TiRhZn [P-3m1]
functional: DFT-r2SCAN
plasma frequency ωp: 3.26 eV
RMS Fermi velocity: 3.62 ×10⁵ m/s
λ × ρ0: 18.1 ×10⁻¹⁶ Ω m²
ħω_p,min: 2.87 eV
maximum Drude plasma frequency: 3.43 eV
ρλ product along the best axis: 16.5 ×10⁻¹⁶ Ω m²

Ba2UTiS6 [C2/m]
functional: r2SCAN+rVV10
absolute value of the spin moment μS at the U site (SOC included): 1.31 μ_B
absolute value of the spin moment μS at the Ti site (SOC included): 0.48 μ_B
total spin magnetic moment with spin-orbit coupling: 1.91 μB per formula unit